Within r²SCAN, against HSE06's band edges, Ni on Cu's site in LiCuBeSnS4 (I-4) is found to have a defect's donor level, below the conduction-band bottom of 1.63 eV, a defect's acceptor level, above the valence-band top of 2.26 eV, a defect's deepest level, from the nearer band edge of 0.88 eV, a peak energy of the acceptor's emission of 1.42 eV and a defect's classical barrier to capture of 2.32 eV.
Interstitial H in CuZn2AlSe4 (I-42m) was studied in r²SCAN, against HSE06's band edges, where its defect's donor level, below the conduction-band bottom equals 0.95 eV, its defect's acceptor level, above the valence-band top equals 1.29 eV, its defect's deepest level, from the nearer band edge equals 0.95 eV and its formation energy of interstitial H⁺ at the valence-band top equals 0.86 eV.
Within r²SCAN, against HSE06's band edges, interstitial H in BeAl14SiC12 (Cm) is found to have a defect's donor level, below the conduction-band bottom of 0.63 eV, a defect's acceptor level, above the valence-band top of 1.33 eV, a defect's deepest level, from the nearer band edge of 0.63 eV and a formation energy of interstitial H⁺ at the valence-band top, from H2 gas of 0.07 eV.
Within r²SCAN, against HSE06's band edges, H_i in Au2ZnSiTe4 (P-4) (remark: relaxed again to a volume 9% smaller than its try's) is found to have a defect's donor level, below the conduction-band bottom of 1.16 eV, a defect's acceptor level, above the valence-band top of 0.90 eV, a defect's deepest level, from the nearer band edge of 0.90 eV and a formation energy of interstitial H⁺ at the valence-band top of 0.63 eV.
K_i in strontium yttrium oxide (Pnma) was studied in r²SCAN, against HSE06's band edges (remark: with a trapped carrier that spread in a larger cell), where its defect's donor level, below the conduction-band bottom equals 0.29 eV and its defect's deepest level, from the nearer band edge equals 0.29 eV.
Within r²SCAN, against HSE06's band edges, Fe_Al in TiAlPN4 (R3) is found to have a defect's donor level, below the conduction-band bottom of 2.96 eV, a defect's acceptor level, above the valence-band top of 2.06 eV and a depth of Fe's deepest level of 1.12 eV.
Interstitial H in ZnAl2SnAs4 (I-4) was studied in r²SCAN+rVV10, against HSE06's band edges, where its defect's donor level, below the conduction-band bottom equals 0.59 eV, its defect's acceptor level, above the valence-band top equals 0.94 eV, its defect's deepest level, from the nearer band edge equals 0.59 eV and its formation energy of interstitial H⁺ at the valence-band top equals 0.95 eV.